Calculated properties

compound & space group & system & method & mean distance from C to 2 O neighbours (for the defect's C) [Å] & mean distance from Si to 2 O neighbours (for the defect's Si) [Å] \\
\hline
monoclinic ZrO2 & P21/c & C on O's site next to Si on Zr's site, charge +4, at a 3-fold site of O, C1 symmetry & PBEsol at r2SCAN's lattice & 1.281 & 1.734 \\